At the r²SCAN level, vacancy-assisted Rh migration in trigonal tantalum hemicarbide (Ta2C) in P-3m1, trigonal (Ta-site substitutional–vacancy pair, vacancy also on the Ta site) (remark: this method missed its lab check) shows an activation energy of diffusion at a fixed vacancy concentration of 2.57 eV.
At the PBEsol on r2SCAN geometries level, vacancy-assisted Sb migration in cubic zirconium mononitride (ZrN) in Fm-3m, cubic (Zr-site substitutional–vacancy pair, vacancy also on the Zr site) (remark: the same calculation in r2SCAN missed its lab check) shows an activation energy of diffusion at a fixed vacancy concentration of 3.99 eV.
At the PBEsol on r2SCAN geometries level, vacancy-assisted Hf migration in cubic ruthenium aluminide (RuAl) in Pm-3m, cubic (from substitutional Hf on the Ru sublattice plus an Ru vacancy, the most stable pair having Hf on an Al site) (remark: the same calculation in r2SCAN missed its lab check; an upper bound) shows an activation energy of diffusion at a fixed vacancy concentration of 2.23 eV.
At the RPBE on r2SCAN geometries level, vacancy-assisted Sb migration in orthorhombic titanium disilicide (TiSi2) in Cmcm, orthorhombic (on the Si site, paired with a V_Si, axes a < c < b) (remark: the same calculation in r2SCAN missed its lab check) shows an activation energy of diffusion at a fixed vacancy concentration of 0.39 eV.
According to optB86b-vdW on r2SCAN geometries, vacancy-assisted Si migration in cubic rhodium aluminide (RhAl) in Pm-3m, cubic (Al-site substitutional–vacancy pair, vacancy also on the Al site) (remark: the same calculation in r2SCAN missed its lab check) has an activation energy of diffusion at a fixed vacancy concentration of 1.79 eV.
At the r²SCAN level, vacancy-assisted Li migration in hexagonal Al1 N1 Ti2 in P63/mmc, hexagonal (Al-site substitutional–vacancy pair, vacancy also on the Al site) (remark: this method missed its lab check) shows an activation energy of diffusion at a fixed vacancy concentration of 0.85 eV.
At the optB86b-vdW on r2SCAN geometries level, Au migration by the vacancy mechanism in IrAl in Pm-3m (on Al's site, paired with a vacancy of Al) (remark: the same calculation in r2SCAN missed its lab check; may not be converged with the cell's size) shows an activation energy of diffusion at a fixed vacancy concentration of 2.48 eV.
According to RPBE on r2SCAN geometries, Co migration by the vacancy mechanism in Ni2Al3 in P-3m1 (on Ni's site, paired with a vacancy of Ni) (remark: the same calculation in r2SCAN missed its lab check) has an activation energy of diffusion at a fixed vacancy concentration of 2.52 eV.
According to PBEsol on r2SCAN geometries, vacancy-assisted Zn migration in cubic hafnium monocarbide (HfC) in Fm-3m, cubic (Hf-site substitutional–vacancy pair, vacancy also on the Hf site) (remark: the same calculation in r2SCAN missed its lab check) has an activation energy of diffusion at a fixed vacancy concentration of 2.84 eV.
At the optB86b-vdW on r2SCAN geometries level, vacancy-assisted Rh migration in hexagonal titanium diboride (TiB2) in P6/mmm, hexagonal (Ti-site substitutional–vacancy pair, vacancy also on the Ti site) (remark: the same calculation in r2SCAN missed its lab check; may not be converged with the cell's size) shows an activation energy of diffusion at a fixed vacancy concentration of 4.77 eV.
At the RPBE on r2SCAN geometries level, Cd migration by the vacancy mechanism in NbSi2 in P6222 (on Si's site, paired with a vacancy of Si) (remark: the same calculation in r2SCAN missed its lab check) shows an activation energy of diffusion at a fixed vacancy concentration of 0.67 eV.
At the PBEsol on r2SCAN geometries level, vacancy-assisted Ta migration in hexagonal tungsten carbide (WC) in P-6m2, hexagonal (W-site substitutional–vacancy pair, vacancy also on the W site) (remark: the same calculation in r2SCAN missed its lab check) shows an activation energy of diffusion at a fixed vacancy concentration of 3.80 eV.
According to optB86b-vdW on r2SCAN geometries, Y migration by the vacancy mechanism in TiN in Fm-3m (on Ti's site, paired with a vacancy of Ti) (remark: the same calculation in r2SCAN missed its lab check) has an activation energy of diffusion at a fixed vacancy concentration of 3.57 eV.
According to PBEsol on r2SCAN geometries, vacancy-assisted vanadium migration in cubic Al1 Mo3 in Pm-3n, cubic (Mo-site substitutional–vacancy pair, vacancy also on the Mo site) (remark: the same calculation in r2SCAN missed its lab check; an upper bound) has an activation energy of diffusion at a fixed vacancy concentration of 3.29 eV.
At the r²SCAN level, Sb migration by the vacancy mechanism in TiC in Fm-3m (on C's site, paired with a vacancy of C) (remark: this method missed its lab check) shows an activation energy of diffusion at a fixed vacancy concentration of 2.85 eV.
According to PBEsol on r2SCAN geometries, vacancy-assisted Re migration in cubic zirconium monocarbide (ZrC) in Fm-3m, cubic (Zr-site substitutional–vacancy pair, vacancy also on the Zr site) (remark: the same calculation in r2SCAN missed its lab check; a lower path may be missing) has an activation energy of diffusion at a fixed vacancy concentration of 3.91 eV.
At the r²SCAN level, vacancy-assisted Mn migration in hexagonal niobium diboride (NbB2) in P6/mmm, hexagonal (Nb-site substitutional–vacancy pair, vacancy also on the Nb site) (remark: this method missed its lab check; the ideal crystal is unstable in this method; an upper bound) shows an activation energy of diffusion at a fixed vacancy concentration of 5.38 eV.
At the r²SCAN level, vacancy-assisted Be migration in hexagonal tantalum mononitride (TaN) in P-6m2, hexagonal (N-site substitutional–vacancy pair, vacancy also on the N site) (remark: this method missed its lab check; may not be converged with the cell's size) shows an activation energy of diffusion at a fixed vacancy concentration of 3.03 eV.
At the RPBE on r2SCAN geometries level, vacancy-assisted Mo migration in cubic Al1 Sc1 in Pm-3m, cubic (from substitutional Mo on the Sc sublattice plus an Sc vacancy, the most stable pair having Mo on an Al site) (remark: the same calculation in r2SCAN missed its lab check; the whole cell distorts, so it may depend on the cell's size) shows an activation energy of diffusion at a fixed vacancy concentration of 1.17 eV.
At the optB86b-vdW on r2SCAN geometries level, vacancy-assisted Ni migration in hexagonal tantalum diboride (TaB2) in P6/mmm, hexagonal (Ta-site substitutional–vacancy pair, vacancy also on the Ta site) (remark: the same calculation in r2SCAN missed its lab check) shows an activation energy of diffusion at a fixed vacancy concentration of 4.74 eV.
At the r²SCAN level, vacancy-assisted Sn migration in hexagonal zirconium diboride (ZrB2) in P6/mmm, hexagonal (Zr-site substitutional–vacancy pair, vacancy also on the Zr site) (remark: this method missed its lab check; may not be converged with the cell's size) shows an activation energy of diffusion at a fixed vacancy concentration of 4.55 eV.
According to r²SCAN, vacancy-assisted Rh migration in hexagonal molybdenum monocarbide (MoC) in P-6m2, hexagonal (Mo-site substitutional–vacancy pair, vacancy also on the Mo site) (remark: this method missed its lab check) has an activation energy of diffusion at a fixed vacancy concentration of 2.80 eV.